Within TASK on r²SCAN geometries, InAlP2 (P-4m2) with Zn on 12.5% of the Al sites (1.4×10²¹ cm⁻³) (ordered alloy, periodic array of neutral dopants, at the undoped r2SCAN lattice, no spin-orbit coupling) (remark: not checked against measurements) is found to have an E_V − E_F of 0.261 eV and a Fermi level position below the conduction band minimum of 2.825 eV.
Within TASK on r²SCAN geometries, Tl-substituted Si₃Ge (P-4m2, 2.08% of Si atoms replaced, dopant density 7.5×10²⁰ cm⁻³) (ordered alloy, neutral dopant supercell, mm2 site bonded to 2 Si and 2 Ge, cell not relaxed after doping (undoped r2SCAN lattice), no spin-orbit) (remark: not checked against measurements; another form is close in energy, and other methods may prefer it) is found to have an E_V − E_F of 0.250 eV and a Fermi level position below the conduction band minimum of 0.857 eV.
SiGe (F-43m) with 6.25% of the Si atoms replaced by V (1.5×10²¹ cm⁻³) (chemically ordered alloy, periodic neutral impurities, r2SCAN lattice of the undoped host, spin-orbit coupling neglected) was studied in LAK on r²SCAN geometries (remark: not checked against measurements), where its distance of E_F below the VB edge (undoped host, equal number of holes, jellium countercharge) equals 0.440 eV.
CdTe (space group F-43m) doped with 9.0×10²⁰ cm⁻³ P occupying 6.25% of the Te sublattice (periodic dopant array, charge state q = 0, cell fixed to the undoped r2SCAN+rVV10 lattice, no SOC) was studied in LAK on r²SCAN geometries (remark: not checked against measurements), where its distance of E_F below the VB edge (undoped host, equal number of holes, jellium countercharge) equals 0.195 eV.
Within r2SCAN, Si (Fd-3m) with Be on 1.56% of the Si sites (7.7×10²⁰ cm⁻³) (periodic array of neutral dopants, at the undoped r2SCAN lattice, no spin-orbit coupling) (remark: not checked against measurements) is found to have a distance of E_F below the VB edge (undoped host, equal number of holes, jellium countercharge) of 0.394 eV.
BAs:Be (F-43m, [Be] = 2.3×10²¹ cm⁻³, 6.25% of the B sublattice) (periodic dopants in charge state q = 0, undoped lattice parameters from r2SCAN, w/o SOC) was studied in LAK on r²SCAN geometries (remark: not checked against measurements), where its Fermi level penetration into the valence band (rigid bands of the pure host, same hole density) equals 0.590 eV and its electronic density of states at E_F from the undoped band structure, held rigid with the same number of valence band holes equals 6.5e+21 per eV per cm³.
GaP:C (F-43m, [C] = 1.5×10²¹ cm⁻³, 6.25% of the P sublattice) (periodic dopants in charge state q = 0, undoped lattice parameters from r2SCAN, w/o SOC) was studied in r2SCAN (remark: not checked against measurements), where its distance of E_F below the VB edge (undoped host, equal number of holes, jellium countercharge) equals 0.333 eV.
Within r2SCAN, BAs (space group F-43m) doped with 5.7×10²⁰ cm⁻³ Si occupying 1.56% of the As sublattice (periodic dopants in charge state q = 0, undoped lattice parameters from r2SCAN, w/o SOC) (remark: not checked against measurements) is found to have a distance of E_F below the VB edge (undoped host, equal number of holes, jellium countercharge) of 0.252 eV.
Within LAK on r²SCAN+rVV10 geometries, 2H-MoSe₂:V (P63/mmc, [V] = 6.7×10²⁰ cm⁻³, 4.17% of Mo sites) (periodically doped bulk layered solid, neutral dopants, cell held at the pristine r2SCAN+rVV10 size and shape, no spin-orbit interaction) (remark: not checked against measurements) is found to have a Fermi level penetration into the valence band (rigid bands of the pure host, same hole density) of 0.292 eV and an electronic density of states at E_F from the undoped band structure, held rigid with the same number of valence band holes of 3.9e+21 per eV per cm³.
2H-MoTe2 (P63/mmc) with As on 1.56% of the Te sites (4.1×10²⁰ cm⁻³) (bulk layered crystal, periodic array of neutral dopants, at the undoped r2SCAN+rVV10 lattice, no spin-orbit coupling) was studied in TASK on r²SCAN+rVV10 geometries (remark: not checked against measurements; the sampled k-points may miss some valleys), where its distance of E_F below the VB edge (undoped host, equal number of holes, jellium countercharge) equals 0.114 eV.
Within LAK on r²SCAN geometries, SiGe (space group F-43m) doped with 7.3×10²⁰ cm⁻³ V occupying 3.12% of the Si sublattice (chemically ordered alloy, periodic neutral impurities, r2SCAN lattice of the undoped host, spin-orbit coupling neglected) (remark: not checked against measurements) is found to have a distance of E_F below the VB edge (undoped host, equal number of holes, jellium countercharge) of 0.289 eV.
GaSb:Be (F-43m, [Be] = 1.1×10²¹ cm⁻³, 6.25% of the Ga sublattice) (periodic dopant array, charge state q = 0, cell fixed to the undoped r2SCAN+rVV10 lattice, no SOC) was studied in HSE06 on r²SCAN geometries (remark: not checked against measurements), where its distance of E_F below the VB edge (undoped host, equal number of holes, jellium countercharge) equals 0.388 eV.